{"formula": "rocksalt calcium sulfide", "case": "+1.2% uniaxial strain along [001]", "xc": "GLLB-SC", "hole eff. mass (directional harmonic avg.) [m_e]": 0.601}